Q: What does r²SCAN+SOC give for HfTa$_{3}$Nb$_{2}$N$_{6}$ in P3m1?
A: The DOS within ~0.4 eV of E$_{F}$ is 0.205 states/eV per atom.

Q: What does DFT-r2SCAN give for chlorine substituting for oxygen (Cl$_{O}$) (next to 1 Sc and 2 V) in Sc$_{2}$V$_{3}$O$_{8}$ in C2/m (1 of 16 replaced)?
A: The cell length a is 10.93 Å, the unit-cell edge length b is 5.905 Å, the c-axis length is 4.934 Å, the average distance from the impurity site to the 3 nearest atoms is 2.378 Å and the ΔV/V (per-atom volumes) is 4.037 %.

Task: estimate the PET-OMat-S (machine-learned potential) result for TaAlN2 in P3m1.
Answer: E$_{f}$ -1.0 eV/atom

Q: What does DFT-HSE06 give for CeRuSi$_{3}$ in I4mm (remark: doubtful: it includes the strain energy of another functional's geometry)?
A: The E$_{f}$ is -0.8 eV/atom.